Simulation summary

compound	space group	system	functional	remark	a_iso(⁷³Ge) [MHz]	⁷³Ge dipolar hyperfine constant T (A∥ = a_iso + 2T) [MHz]
diamond-cubic Ge	#227	point defect Cu_Ge, at the measured lattice, charge -1, spin 1, about C3v symmetry, nucleus: Ge with 1 Cu at 2.31 Å and 3 Ge at 2.45 Å, 2.31 Å from the atom with the most spin	HSE06 hybrid DFT	the ground state is unsure; probably depends on the cell's size; sensitive to the k-mesh; rough, as it's sensitive to the k-mesh; the isotropic part lacks core polarization	5.61	0.02